First-principles data

1. BiScAl2O6 [P21/c]: PBEsol electron effective mass 0.65 m_e
2. YAlO3 [R32]: PBEsol electron effective mass 0.48 m_e
3. ordered AlSb0.2As0.8 [R3m]: PBEsol+D3(BJ) electron effective mass 0.31 m_e
4. In1 N6 Sc2 Y3 [P2/m], -1.5% strain applied along the [100] axis: PBEsol electron effective mass 0.25 m_e
5. rutile (TiO2), 6 GPa: TASK (remark: doubtful) electron effective mass 0.90 m_e; vs experimental value: TiO2 (anatase, I41/amd) at ambient pressure: electron mass = 1 m_e (approximate)
6. ordered Sn0.2Si0.8C [I-4m2], (100) in-plane biaxial strain of -1.5%: GFN1-xTB (tight binding) electron effective mass 0.44 m_e
7. Pb2TiSnO6 [I4/m]: LDA electron effective mass 0.31 m_e
8. Al3 As2 Sb1 [P3m1], (0001) in-plane biaxial strain of +0.5%: PBEsol electron effective mass 0.19 m_e
9. ottemannite Sn2S3 [Pnma], +1.5% shear deformation between [010] and [001]: rev-vdW-DF2 (remark: doubtful) electron effective mass 0.88 m_e
10. Mo4SeS7 [Cm], +2.25% biaxial strain in the (001) plane, other dimensions held: PBE+D3(BJ) (remark: doubtful) electron effective mass 0.67 m_e
11. K2 O1 S3 Y2 [Pm]: MS2 (remark: doubtful) electron effective mass 0.63 m_e
12. Bi1 Cs1 Mo2 O8 [P-3m1]: SCAN electron effective mass 1.46 m_e
13. Li4SrSe2I2 [P4/mmm]: PBE electron effective mass 0.56 m_e
14. Ba3HfTi2O9 [P4/mmm]: mBJ electron effective mass 0.91 m_e
15. ZnF2 [Pbcn]: PBE+D3(BJ) electron effective mass 0.43 m_e
16. Ga4PAs3 [Amm2], +3% biaxial strain in the (001) plane: PBEsol+SOC (remark: doubtful: the gap is so narrow that the bands may be inverted) electron effective mass 0.03 m_e; vs experimental value: GaP0.25As0.75 (alloy, F-43m): electron mass = 0.15 m_e (5.7e+18 carriers per cm³, 300 K, n-type, reflectivity and Faraday rotation)